tetragonal GeHg2P4Si(001) slab (space group I-4), a half-occupied layer of P termination above HgSi, from the bulk band edges
functional: HSE06
electron affinity: 4.23 eV

nickeline (NiAs) (space group P63/mmc)
functional: r²SCAN
nearest neighbours (Ni–As): 2.43 Å

monoclinic As2Be (space group C2/c), point defect Sn_As, Wyckoff site 8f, x = 0.24, y = 0.31, z = 0.25, optimal growth conditions for forming this defect
functional: r²SCAN with HSE06 band edges
formation energy with Fermi level in mid gap: 1.14 eV

monoclinic O6Pt2Sr3(010) slab (space group C2/c), a half-occupied layer of Pt termination above PtO4, from the bulk band edges
functional: r²SCAN
electron affinity: 3.33 eV

orthorhombic AsGaO4(011) slab (space group C222_1), a half-occupied layer of O termination above O
functional: r²SCAN
filled surface states above valence top: 1.27 eV
tensile surface stress averaged over directions: 0.5 N/m

KSrCoH6 (space group F-43m), self-trapped hole
functional: r²SCAN
trapping energy: 0.81 eV
level above valence band: 1.68 eV
distortion energy: 0.87 eV
hopping barrier: 0.30 eV

baddeleyite-type HfO2, N_O-In_Hf associate
functional: r²SCAN
binding energy (positive if they attract) (In_Hf(0) + N_O(+4) → In_Hf–N_O(+4)): 1.49 eV
binding energy (positive if they attract) (In_Hf(-1) + N_O(+4) → In_Hf–N_O(+3)): 1.56 eV
binding energy (positive if they attract) (In_Hf(-1) + N_O(+2) → In_Hf–N_O(+1)): 0.91 eV
binding energy (positive if they attract) (In_Hf(-1) + N_O(-1) → In_Hf–N_O(-2)): -0.22 eV

orthorhombic perovskite InO3Pr, point defect Va_Pr
functional: r²SCAN with HSE06 band edges
remark: further charges may be stable
emission width at 300 K (electron capture at charge -2): 0.60 eV

orthorhombic BaN2O2Si2 (space group Pbcn), point defect Va_Ba
functional: r²SCAN with HSE06 band edges
remark: further charges may be stable
emission width at 300 K (electron capture at charge -1): 0.72 eV

orthorhombic Ca2O4Sn (space group Imma), point defect N_O, Wyckoff site 8h, x = 0, y = 0.04, z = 0.25
functional: r²SCAN with HSE06 band edges
zero phonon line (hole capture at charge -1): 2.31 eV
relaxation energy (hole capture at charge -1): 0.96 eV
mean phonon energy (hole capture at charge -1): 53 meV
lower bound on the Huang Rhys factor (hole capture at charge -1): 18.1
classical barrier to nonradiative capture (hole capture at charge -1): 0.48 eV
emission peak if radiative (hole capture at charge -1): 1.35 eV

triclinic BiO6VZn2 (space group P-1), point defect Pb_Bi, under the most favorable growth conditions for the defect
functional: r²SCAN with HSE06 band edges
formation energy with Fermi level in mid gap: 0.81 eV

quartz (O2Si) (space group P3_221), Mg_Si-Al_Si associate
functional: HSE06
remark: the host may rearrange around Al_Si–Mg_Si(+2); another spin is within 0.1 eV
net spin moment (charge +2): 3 μB

monoclinic BiSe4Te (space group P2/m)
functional: r²SCAN+rVV10
layer thickness between outermost nuclei: 3.43 Å
layer spacing in the crystal: 6.13 Å
shortest contact between layers: 3.43 Å

hexagonal HMgN (space group P6/m), point defect C_N, Wyckoff site 6k, x = 0.08, y = 0.35, z = 0.5
functional: r²SCAN with HSE06 band edges
emission width at 300 K (hole capture at charge -1): 0.61 eV

triclinic Ba3O18P4V2 (space group P-1), point defect F_O, 2i site at (0.27, 0.69, 0.98), in equilibrium with the host's decomposition products
functional: r²SCAN with HSE06 band edges
remark: further charges may be stable
formation energy with Fermi level at valence band top (charge +1): -1.66 eV
formation energy with Fermi level at valence band top (charge 0): 0.56 eV

4H-CSi, pair made of a missing Si atom and a vanadium substitutional on Si
functional: HSE06
remark: V_Si–v_Si can rearrange into a lower defect; v_Si can rearrange into a lower defect
binding energy (positive if they attract) (V_Si(0) + v_Si(-1) → V_Si–v_Si(-1)): 0.74 eV
binding energy (positive if they attract) (V_Si(-1) + v_Si(-1) → V_Si–v_Si(-2)): 0.38 eV
binding energy (positive if they attract) (V_Si(-1) + v_Si(-2) → V_Si–v_Si(-3)): 0.13 eV

trigonal Ga5La3MnO14(10-11) slab (space group P321), a half-occupied layer of Ga termination above 2 O, from the bulk band edges
functional: r²SCAN+U
electron affinity: 3.24 eV

gamma-Cu9Ga4, Mg in dilute solid solution
functional: r²SCAN
remark: it replaces Ga
heat of solution at saturation: 0.31 eV
change of volume: 2.8 Å³ per solute atom

rhombohedral HgMgO2(11-26) slab (space group R-3m), O termination above MgHg, from the bulk band edges
functional: r²SCAN
ionization potential: 7.04 eV

Ta6O13(TeO3)2 (space group P63/m), Cl on O's site, site 12i at 0.06 0.63 0.56
functional: HSE06
transition level above valence band (+1/-1): 3.19 eV
transition level below conduction band (+1/-1): 1.15 eV

β-Ga2O3 (space group C2/m), O_i-S_O associate
functional: HSE06
remark: S_O–O_i(+4) can rearrange into a lower defect; S_O–O_i(+4) may not be converged; the host may rearrange around S_O–O_i(+4); S_O(+4) may not be converged; the host may rearrange around S_O(+4)
binding energy (positive if they attract) (Fermi level at the host's own trapped hole's level): -0.13 eV

α-quartz GeO2, migration of the N interstitial, charge state -1
functional: RPA+ on HSE06's orbitals
remark: this method missed its lab check
migration barrier (in all three dimensions): 1.77 eV

monoclinic O4WZn2 (space group C2/c), point defect Al_Zn, under the most favorable growth conditions for the defect
functional: r²SCAN with HSE06 band edges
formation energy with Fermi level in mid gap: 2.07 eV

In6WO12 (space group R-3), F on O's site, site 18f at 0.02 0.18 0.88
functional: r²SCAN with HSE06 band edges
remark: further charges may be stable
zero phonon line (hole capture at charge 0): 3.49 eV
relaxation energy (hole capture at charge 0): 1.03 eV
mean phonon energy (hole capture at charge 0): 67 meV
lower bound on the Huang Rhys factor (hole capture at charge 0): 15.5
classical barrier to nonradiative capture (hole capture at charge 0): 1.46 eV
emission peak if radiative (hole capture at charge 0): 2.46 eV